Computed values

Compound & Space group & Method & Atomic volume [Å^3/atom] \\
\hline
RhPSe & P213 & BEEF-vdW & 17.0 \\
Hf2 O6 Ti1 & P4$_{2}$/mnm & MACE-MPA-0 (machine-learned potential) & 12.0 \\
Al1 Ta1 & I4$_{1}$/amd & r²SCAN & 16.7 \\
Sb2 Se4 Te1 & C2/m & SevenNet-l3i5+D3(BJ) (machine-learned potential) & 31.5 \\